Calculated properties

ordered Ba$_2$Si$_{0.5}$Ge$_{0.5}$Te$_4$ (Pm) / PBEsol+D3(BJ) (remark: doubtful) / electron effective mass 0.64 m_e
In$_2$MnZnF$_6$ (Fm-3m) / HSE06 / formation energy -2.25 eV/atom
Ti$_2$CuAg$_3$ (P-6m2), (11-20) biaxial strain, ε = -1.5% / SevenNet-l3i5 (machine-learned potential) (remark: without LO-TO splitting) / top zone-centre optical mode 223 cm^-1
LaNiCuGa (R3m), -3% uniaxial strain along [1-100] / PBEsol / near-Fermi-level density of states (DOS, window half-width ≈ 0.2 eV) 0.721 states/eV per atom / average v$_F$ 3.934 10⁵ m/s / energy relative to the unstrained structure 6.570 meV/atom / uniaxial tensile stress (negative in compression) -3.901 GPa
TiWP (Pmmn) / HSE06 / calculated bandgap energy 0.00 eV
TaPd$_2$Ni (P4/mmm), (001) biaxial strain, ε = -1.2% / vdW-DF2 / near-Fermi-level density of states (DOS, window half-width ≈ 0.2 eV) 1.795 states/eV per atom / average v$_F$ 1.570 10⁵ m/s / spin polarisation in the vicinity of the Fermi level 22.88 % / max. atomic spin moment m$_s$ 0.268 μB / energy relative to the unstrained structure 3.287 meV/atom / half-trace of the in-plane stress tensor (compression negative) -2.791 GPa
ordered TiZn$_{0.75}$Hg$_{0.25}$ (I4/mmm) / LDA / near-Fermi-level density of states (DOS, window half-width ≈ 0.2 eV) 1.241 states/eV per atom / max. atomic spin moment m$_s$ 0.000 μB
CdGeTeO$_6$ (P312) / HSE06 / formation energy -1.31 eV/atom
CuGa$_3$As$_2$Te$_2$ (P-4m2), +1% equibiaxial strain in (110), other strain components zero / PBEsol / lowest Γ-point phonon frequency excluding acoustic modes (imaginary reported as negative) 49.12 cm^-1
V6PdSb (Pm-3) / HSE06 / near-Fermi-level density of states (DOS, window half-width ≈ 0.2 eV) 0.457 states/eV per atom / spin polarisation in the vicinity of the Fermi level -21.71 % / max. atomic spin moment m$_s$ 0.632 μB
C$_4$O$_6$ (P2$_1$/c) / GW (G0W0 from HSE06) / calculated direct band gap 6.699 eV
Ti$_6$Zn$_2$C (P4/mmm) / HSE06 / calculated bandgap energy 0.00 eV
TiFeO$_3$ (Amm2) / PBEsol / K$_0$ 170 GPa [experiment: TiFeO3 (ilmenite, R-3): bulk modulus = 170 GPa (298 K)]
Cs2PbSe2O8 (R-3m) / LDA (remark: doubtful: it includes the strain energy of another functional's geometry) / formation energy -1.43 eV/atom
ordered CaCu$_2$Te$_{1.5}$Se$_{0.5}$ (Cm), under an applied pressure of 6 GPa / HSE06 / maximum distance from Cu to its first-shell neighbors 2.873 Å / (V − V$_0$)/V$_0$ -8.734 %
FrScO2 (I-42d) / PBEsol / calculated direct band gap 3.292 eV